When Ag6BiAsO8 (space group R3) is calculated with r²SCAN, the lattice constant a is 8.226 Å, the lattice constant c is 11.74 Å, the crystallographic density Dx is 7.671 g/cc and the average distance from each atom to its closest neighbor is 2.020 Å.
When triclinic C10H14O4Pt (space group P-1, triclinic) is calculated with DD-RSH-CAM, the calculated min. direct gap is 5.663 eV.
When hexagonal RhCuAl6 (space group P-6m2, hexagonal) is calculated with r²SCAN, the enthalpy of formation is -0.31 eV per atom.
When tetragonal Sc3O4At (space group P4/mmm, tetragonal) is calculated with GGA-PBEsol, the E_onset (α = 10 μm⁻¹) is 2.580 eV, the optical reflectivity at a wavelength of 589 nm is 24.33 %, the index of refraction at 589 nm is 2.947, the extinction coefficient at 589 nm is 0.014, the index of refraction at 193 nm is 2.486 and the extinction coefficient at 193 nm is 1.692.
When trigonal ordered AlTe0.25Se0.5S0.25 (space group P3m1, trigonal) is calculated with rev-vdW-DF2, the enthalpy of formation is -0.67 eV per atom.
When tetragonal Hf8Ru3Au (space group P4/mmm, tetragonal) is calculated with GGA-PBEsol, the second-order elastic constant C44 is 82.84 GPa, the VRH Poisson's ratio is 0.291, the vL (polycrystal) is 4.237 km s⁻¹, the polycrystalline transverse sound velocity is 2.300 km s⁻¹ and the ΘD (elastic) is 289.1 K.
We ran GGA-PBEsol on tetragonal ordered Sn0.5Ge1.5Pb3 (space group I-4m2, tetragonal) (-3% (001) biaxial strain) and found that its V/N is 34.0 A^3/atom.
We ran GFN1-xTB (tight binding) on tetragonal Ag8Al (space group I4/mmm, tetragonal) and found that its V/N is 18.6 A^3/atom.
When orthorhombic YSc3In2N6 (space group Amm2, orthorhombic) (-1.2% (001) biaxial strain) is calculated with vdW-DF-cx (remark: doubtful), the hole conductivity effective mass (directional harmonic mean) is 0.436 m_e.
We ran GGA-PBEsol on orthorhombic ordered Mo0.5W0.5Ge2 (space group F222, orthorhombic) and found that its DOS near EF (about ±0.2 eV) is 0.440 states/eV per atom.
We ran SevenNet-0 (machine-learned potential) on YTiTa2O8 (space group P2) and found that its V/N is 12.4 A^3/atom.
When cubic AuSnSb (space group P213, cubic) (+1% (001) biaxial strain) is calculated with r²SCAN, the crystallographic density Dx is 9.585 g/cc, the average distance from each atom to its closest neighbor is 2.782 Å, the shortest bond length from Sb to its first coordination sphere is 2.780 Å, the maximum first-shell bond length around antimony is 2.887 Å and the strain perpendicular to the (001) plane is -0.643 %.